First-principles data

PBEsol gives Sc4Cu3Ag3 (space group Amm2) a volume of 17.0 Å³ per atom.
PBEsol gives Ti6MoCo5 (space group Immm) a volume of 13.1 Å³ per atom.
HSE06 predicts that Rb2Hg2SnI4 (space group I4/mmm) has a volume of 42.0 Å³ per atom.
PET-OMat-S (machine-learned potential) predicts that Sc3CuAl2 (space group P4/mmm) has a volume of 18.7 Å³ per atom.
PBEsol predicts that Co3NiCu3 (space group Imm2) has a volume of 10.8 Å³ per atom.
PET-OMAD-S (machine-learned potential) gives WS3 (space group P4/nmm) a volume of 28.4 Å³ per atom.
PBEsol predicts that Mg3Y3PtCu2 (space group P-62m) has a volume of 20.8 Å³ per atom.
PBEsol gives Mo2CrWMn2Al2 (space group P-4m2) a volume of 13.5 Å³ per atom.
PET-OMat-S (machine-learned potential) predicts that SrAgAuSnSe4 (space group C2) has a volume of 28.9 Å³ per atom.
EAM (force field) gives Fe4Co4Pt (space group Imm2) a volume of 11.5 Å³ per atom.
PET-OMAD-S (machine-learned potential) predicts that K2TlCl3 (space group Immm) has a volume of 30.8 Å³ per atom.
r²SCAN+rVV10 gives Ni4Mn3Fe (space group I4/mmm) (remark: doubtful: it relaxed to a cell whose proportions differ from the given one's by over 8%) a volume of 12.1 Å³ per atom.